Computed values

orthorhombic CsUOsO6 (cesium uranium osmium oxide) in Imma | r2SCAN | CBM effective mass: 2.80 m_e
triclinic C12H18Cl4N2OZn in P-1 | r²SCAN+rVV10 | CBM effective mass: 10.00 m_e
monoclinic Ta2CoIrGe2 (tantalum cobalt iridium germanide) in Pm | r2SCAN | CBM effective mass: 1.90 m_e
BaSbS2F in P4/nmm | r2SCAN | CBM effective mass: 0.18 m_e